First-principles data

## the gas-phase dissociative electron attachment e⁻ + SiClBr2I → SiClBr2 + I⁻
B2GP-PLYP-D3(BJ)//ωB97X-D3(BJ) results
remark: not checked against measurements
thermochemical threshold energy at 0 K: 0.07 eV